| Crystal | Space group | Method | Result | lab value |
|---|---|---|---|---|
| chalcopyrite CuGaSe2 | - | HSE06 hybrid DFT | theoretical lowest direct bandgap 1.359 eV | band gap = 1.68 eV (chalcopyrite, 300 K) |
| PdPt2Sn4 | Cm | SG4 | DOS within ~0.4 eV of EF 0.343 states/eV per atom; enthalpy of mixing ΔH_mix from the C2/m end members Pd3Sn4 and Pt3Sn4 -11.33 meV/atom | - |